Computed values

LDA predicts that Sc2Ga4AlInO12 (C2) (remark: doubtful: it includes the strain energy of another functional's geometry) has an energy of mixing from ScGa2AlO6 and ScGa2InO6 in the C2/c structure of 15.28 meV/atom.